First-principles data

Calculations on Ti at the W position (Ti_W) in tungstenite (WS₂) in P6₃/mmc (2H polytype, at the measured lattice, charge -2) with r2SCAN (remark: such values missed their lab check, which had only other elements) yield a S 2p binding-energy shift from the defect-free crystal in the initial-state approximation (average of 6 atoms 2.4 Å from the defect center) of -1.46 eV, a W 4f binding-energy shift from the defect-free crystal in the initial-state approximation (average of 6 atoms 3.2 Å from the defect center) of -1.02 eV and a S 2p binding-energy shift from the defect-free crystal in the initial-state approximation (average of 3 atoms 4.0 Å from the defect center) of -0.83 eV.
Calculations on a H interstitial defect (Hᵢ) in 2H-MoS₂ (2H polytype, at the measured lattice, charge -1) with r2SCAN (remark: such values missed their lab check, which had only other elements) yield a S 2p binding-energy shift from the defect-free crystal in the initial-state approximation (average of 2 atoms 4.5 Å from the defect center) of -0.43 eV and a S 2p binding-energy shift from the defect-free crystal in the initial-state approximation (average of 2 atoms 5.4 Å from the defect center) of -0.37 eV.